Calculated properties

bare C54-TiSi2(001), P atom (bonded to 3 H, and to Ti of the surface) of intact adsorbed PH3, coverage 0.64 per nm² | r2SCAN+rVV10 (remark: the thin slab distorts; the surface is metastable, as it has a lower form; at best metastable, as a reacted form is lower) | shortest bond length P-H 1.41 Å | longest bond length P-H 1.42 Å | bond length P-Ti (to the surface) 2.58 Å | height above the adsorbate-free surface's top heavy atom 2.5 Å
pristine molybdenum (110) substrate, P atom (bonded to 3 H, and to Mo of the surface) of intact adsorbed PH3, coverage 0.89 per nm² | r2SCAN+rVV10 (remark: at best metastable, as a reacted form is lower) | shortest bond length P-H 1.43 Å | longest bond length P-H 1.50 Å | bond length P-Mo (to the surface) 2.86 Å | height above the adsorbate-free surface's top heavy atom 2.9 Å